{"formula": "clean RuAl(110)", "case": "Ru atom (bonded to 6 C, and to Al of the surface) of intact adsorbed (benzene)(1,3-cyclohexadiene)ruthenium, adsorption density 1.00 nm⁻²", "xc": "PBEsol ΔSCF on r2SCAN+rVV10 geometries", "remark": "not checked against measurements; partly dissociated, with a bond stretched by over 18%; at best metastable, as a reacted form is lower; less sure for a transition metal in a compound", "core-level Ru 3d5/2 binding-energy shift (relative to Ru bonded to 10 C in gaseous Ru(C6H6)(chd), after adding the adsorbate-free surface's work function) [eV]": -0.52}